| Compound | Symmetry | Case | experimental value | Functional | Remark | Result |
|---|---|---|---|---|---|---|
| Li4O5U | I4/m | - | - | r2SCAN | - | density 5.78 g/cm³; energy above competing phases -21 meV/atom; cohesive energy 5.31 eV/atom |
| (130) GaN2Ti4 surface | Cmcm | - | - | RPBE | - | adsorption energy of O by RPBE -2.396 eV |
| TlDyS2 | R-3m | (0001) surface | - | r²SCAN+rVV10 | 4f levels left out | semilocal electron affinity 2.31 eV; semilocal ionisation energy 4.03 eV |
| Al12Mg16Th | I-43m | - | - | r2SCAN | - | shear modulus 23 GPa; Young's modulus 60 GPa |
| moganite (O2Si) | - | - | O2Si (α-quartz, P3121): electronic permittivity = 2.4 | r2SCAN | - | electronic permittivity 2.38; lowest optical vibration at Γ 64 cm⁻¹; highest vibration at Γ, with the longitudinal shift 1254 cm⁻¹ |
| GeRhTi | Pnma | - | - | r2SCAN | - | bulk modulus 183 GPa |
| AgF5Pd2 | C2/m | - | - | HSE06 | - | computed least direct gap 2.42 eV; computed band gap with spin-orbit coupling 2.41 eV |
| Ge3Pd2Sm3 | Cmcm | - | - | r2SCAN | - | shear modulus 50 GPa; Young's modulus 126 GPa |